Q: What does r2SCAN give for a Fe_Al center (site 2 of 2) in orthorhombic Al3BN4 (space group Cmc21) (1 of 18 replaced)?
A: The total spin magnetic moment of the cell is 5 Bohr magnetons and the maximum atom-resolved spin moment is 3.467 Bohr magnetons.